Calculated properties

Formula; System; Method; Remark; Result
Si0.5Ge0.5(100)-(2×1) with one H per dimer atom; etch step Cl2(g) → Cl (on a further Si) + Cl (on a further Si), with the surface's Ge-Si and Ge-Si parted (the first reaction of Cl2 near the Ge-Ge back bond of (*Ge)2(*SiH)GeH), 1.22 nm² supercell; HSE06-D3(BJ)//r2SCAN+rVV10; "r2SCAN+rVV10 missed its lab check on barriers; a lower path may exist; another bond may react more easily; one random arrangement of the alloy; the path was followed in a higher electronic state"; "activation barrier (from the adsorbed state) 0.56 eV; transition-state energy (relative to the separated reactants) 0.26 eV; reverse barrier (from an intermediate) 2.12 eV; overall barrier (largest rise from any state to a later one) 0.61 eV"
OH-terminated α-cristobalite SiO2(101), 4.9 single SiOH/nm²; "reaction O-SiH(NMe2)2* + NH3 → O-SiH(NH2)(NMe2)* + HNMe2 (co-reactant's ligand exchange; following O-H* + SiH(NMe2)3 → O-SiH(NMe2)2* + HNMe2; the grafted Si is bonded to one O of the surface), 1.63 nm² supercell"; r2SCAN+rVV10; "this method missed its lab check on barriers; a higher saddle may lie on the way; the saddle covers only a later part of the step; the saddle may be that of another motion"; "activation barrier (from the adsorbed state) 0.72 eV; transition-state energy (relative to the separated reactants) 0.02 eV; reverse barrier (from the adsorbed products) 0.54 eV; overall barrier (largest rise from any state to a later one, desorption included) 0.96 eV"
Si(111) with one Cl on each top Si atom; "etch step (*Si)SiCl3 + *Si-Cl → *Si-*Si + SiCl4(g), where the two that stay were already bonded before the step (SiCl4 leaving, with a neighbour's Cl; once the site has reacted with 2 HCl), 1.15 nm² supercell"; rev-vdW-DF2//r2SCAN+rVV10; "r2SCAN+rVV10 missed its lab check on barriers; includes the strain of a crowded layer"; "activation barrier 0.28 eV; reverse barrier (from the adsorbed products) 0.89 eV"
amorphous HfO2 surface with an OH density of 6.7 nm⁻²; reaction O-H* + AlMe2(OiPr) → O-AlMe(OiPr)* + CH4 (AlMe2(OiPr) = isopropoxodimethylaluminium), surface cell area 1.19 nm²; rev-vdW-DF2//r2SCAN+rVV10; "r2SCAN+rVV10 missed its lab check on barriers; includes a rearrangement of the surface; one patch of a glass that a learned potential made"; activation barrier (from the adsorbed state) 0.86 eV
otherwise H-terminated Ge(110); reaction CH3* + H* → CH4(g) (recombinative desorption) at two bonded surface atoms (Ge-CH3 and Ge-H), 1.36 nm² supercell; rev-vdW-DF2//r2SCAN+rVV10; "r2SCAN+rVV10 missed its lab check on barriers; a higher saddle may lie on the way; the surface rearranged as it relaxed"; "activation barrier 2.27 eV; reverse barrier (from the adsorbed products) 1.82 eV"
RuAl(110) with 6.0 Cl per nm² on its terrace; etch step *AlCl + *Cl → AlCl2(g) (the Al is an adatom, and takes Cl from the terrace), 1.00 nm² cell; r2SCAN+rVV10; "not checked against measurements; its electronic state is in doubt; r2SCAN+rVV10's magnetism here may be an artefact"; "activation barrier 0.29 eV; reverse barrier (from the adsorbed products) 0.10 eV"
hydroxylated m-ZrO2(-111) with 4.5 × 10¹⁴ bridging OH/cm²; reaction aniline → NHPh* + H* (by N-H scission), surface cell area 1.33 nm²; rev-vdW-DF2//r2SCAN+rVV10; "r2SCAN+rVV10 missed its lab check on barriers; includes a rearrangement of the surface"; activation barrier (from the adsorbed state) 0.90 eV
a-Si3N4 with an areal density of 4.3 per nm² for NH2 and 4.3 per nm² for NH; reaction PH3 → PH2* + H* (with the H going to the surface's N, opening one of the surface's Si-N bonds), surface cell area 1.16 nm²; ωB97M-V//r2SCAN+rVV10; "r2SCAN+rVV10 missed its lab check on barriers; an unconfirmed saddle; its edge-sharing tetrahedra may be unusually reactive; one patch of a glass that a learned potential made; the saddle may be that of another motion; the slab has a lower form"; "activation barrier (from the adsorbed state) 1.12 eV; transition-state energy (relative to the separated reactants) 0.76 eV"
Ru(0001) with 1.0 F/nm² on the terrace; etch step *Ru + *F → RuF(g) (the Ru is an adatom, and takes F from the terrace), 1.01 nm² supercell; RPBE//r2SCAN+rVV10; "not checked against measurements; its electronic state is in doubt; the saddle may be that of another motion"; "activation barrier 0.08 eV; reverse barrier (from the adsorbed products) -0.02 eV"
bare NiAl(110); reaction Mo(CO)6 → Mo(CO)5* + CO*, 0.92 nm² cell; rev-vdW-DF2//r2SCAN+rVV10; r2SCAN+rVV10 missed its lab check on barriers; "activation barrier (from the adsorbed state) 0.01 eV; transition-state energy (relative to the separated reactants) -0.47 eV"
amorphous WO3 slab with a surface OH density of 4.1 per nm², modeling the native oxide on tungsten; reaction O-H* + HfCp2Me2 → O-Hf(C5H5)Me2* + CpH (HfCp2Me2 = bis(cyclopentadienyl)dimethylhafnium), surface cell area 1.46 nm²; HSE06-D3(BJ)//r2SCAN+rVV10; "r2SCAN+rVV10 missed its lab check on barriers; a higher saddle may lie on the way; an unconfirmed saddle; one patch of a glass that a learned potential made"; "activation barrier (from the adsorbed state) 1.03 eV; transition-state energy (relative to the separated reactants) 0.17 eV"
bare TiN(100) surface; "reaction Mo(C6H6)2 → C12H11Mo* + H* (by C-H scission, on the surface's metal atoms) at a full inhibitor layer of acetylacetone (enol) (bound by Hacac → C5H7O2* + ½ H2; 3.4 per nm²), less one molecule per cell,, surface cell area 1.78 nm²"; r2SCAN+rVV10; "not checked against measurements; from a constrained structure, not a true saddle; its electronic state is in doubt"; activation barrier (from the adsorbed state) 3.03 eV